Simulation summary

Compound & Case & Method & Remark & Energy of adsorption before reaction, with negative values for bound states [eV] & Energy of reaction between isolated reactants and isolated products [eV] & Product-complex energy relative to the separated reactants (products adsorbed, not yet desorbed) [eV] & Desorption energy of the gaseous product [eV] \\
\hline
otherwise H-terminated diamond(001)-(2×1) surface & reaction H(g) + SiH2Cl* → SiH2* + HCl(g) (abstraction by a radical) at a surface C atom, H adsorbed on a neighbouring C atom, 1.01 nm² slab cell & r2SCAN+rVV10 & not checked against measurements & -0.10 & 0.26 & 0.10 & 0.15 \\